Computed values

HSE06 predicts that a Si vacancy with added 2 H near the interface of SiO2 on the polar faces of 4H-SiC (0.7 Å from the SiO2/4H-SiC(0001) Si-face interface (interface 1), on the 4H-SiC side) (remark: one site in one model; not checked against measurements) has a binding energy (positive if bound) relative to 2 separate atoms of interstitial H 7.0 Å into the 4H-SiC (Fermi level at the CBM of 4H-SiC) of 5.86 eV.